Calculated properties

F-43m ZnS(100) on Cmc21 Bi2SiO5(100) | r2SCAN+rVV10 with HSE06 band edges | barrier height for holes going from the film to the substrate 1.58 eV | barrier height for electrons going from the substrate to the film 1.25 eV
Si(111) (Fd-3m) deposited on CaF2(111) (Fm-3m) | r2SCAN+rVV10 with HSE06 band edges | barrier height for holes going from the film to the substrate 4.25 eV | barrier height for electrons going from the substrate to the film -4.12 eV [experiment: the interface of Si with CaF2: conduction band offset 2.3 eV (CaF2's edge is the higher, film, (111) face, XPS)]
Na2S(111) (Fm-3m) deposited on Sr3GaN3(0001) (P6_3/m) | r2SCAN+rVV10 with HSE06 band edges | barrier height for holes going from the film to the substrate -1.14 eV | barrier height for electrons going from the substrate to the film 1.03 eV
Fm-3m BaS(100) on I41/a CaWO4(001) | r2SCAN+rVV10 with HSE06 band edges | barrier height for holes going from the film to the substrate 3.11 eV | barrier height for electrons going from the substrate to the film 0.595 eV
Li2CN2(101) (I4/mmm) deposited on MgCN2(01-12) (R-3m) | r2SCAN+rVV10 with HSE06 band edges | barrier height for holes going from the film to the substrate 0.275 eV | barrier height for electrons going from the substrate to the film 0.167 eV
InGaN2(100) (Pmc2_1) [wurtzite (11-20)] deposited on SrSnO3(010) (Pnma) | r2SCAN+rVV10 with HSE06 band edges | barrier height for holes going from the film to the substrate 1.99 eV | barrier height for electrons going from the substrate to the film 0.0121 eV
Cu2O(111) (Pn-3m) deposited on ScAl3C3(0001) (P6_3/mmc) | r2SCAN+rVV10 with HSE06 band edges | barrier height for holes going from the film to the substrate -0.892 eV | barrier height for electrons going from the substrate to the film 0.330 eV
RbTbSe2(10-11) (R-3m) deposited on BaAu2O4(100) (I4_1/a) | r2SCAN+rVV10 with HSE06 band edges (remark: 4f levels left out) | barrier height for holes going from the film to the substrate 0.846 eV | barrier height for electrons going from the substrate to the film 0.379 eV